Simulation summary

[r²SCAN with HSE06 band edges] GaAl3P4 (P-43m), W on Al's site, an ordered alloy (remark: such peaks were too low in GaN): peak emission energy Eem for hole capture at charge 0 (if radiative) = 1.36 eV